DFT results

At the r2SCAN+rVV10 level, the etch step NF3(g) → F (on 1 W) + NF2 (on 1 O) (NF3 breaking its N-F bond) on bare monoclinic WO3(001) (1.08 nm² cell) shows a ZPE correction to the activation energy from the adsorbed state of -0.04 eV, a ZPVE correction to the saddle-point energy relative to isolated reactants of 0.01 eV, a ZPE contribution to the adsorption energy of the unreacted adsorbed state of 0.05 eV and a ZPE(product) − ZPE(separated reactants) of 0.04 eV.
At the r2SCAN+rVV10 level, the reaction O-H* + AlMe2(OiPr) → O-AlMe(OiPr)* + CH4 (first ligand exchange) on (-111) surface of monoclinic ZrO2, hydroxylated with 4.5 bridging OH per nm² (1.33 nm² surface cell) shows a ZPE correction to the activation energy relative to the adsorbed state of -0.12 eV, a change in zero-point energy from the separated reactants to the transition state of -0.07 eV and a ΔZPE (separated reactants → separated products) of 0.00 eV.
According to r2SCAN+rVV10, the etch step H(g) → H (on the site's neighbour Ge), with the surface's Si-Ge parted (the first reaction of H• near the Si-Ge back bond of (*Ge)2SiCl2; once the site has reacted with 1 Cl2) on Si0.5Ge0.5(100)-(2×1), with one Cl on each dimer atom (near the site: one Ge that starts bonded to Si at 2.37, Si at 2.39, Si at 2.42 and Ge at 2.47 Å, 1.22 nm² cell) (remark: includes the strain of a crowded layer; one random arrangement of the alloy; the saddle may be that of another motion) has a zero-point energy correction to the barrier relative to the adsorbed reactant of 0.01 eV and a ΔE_ZPE of the transition state vs. separated reactants of 0.04 eV.
According to r2SCAN+rVV10, the etch step (*Ge)GeF3 → *GeF + GeF2(g) (GeF2 leaving) on slab of Ge(111) whose top-layer atoms are each capped with one H (1.25 nm² supercell) has a zero-point correction to the activation barrier of -0.03 eV and a ZPVE correction to the reaction energy with the products desorbed and separated of -0.05 eV.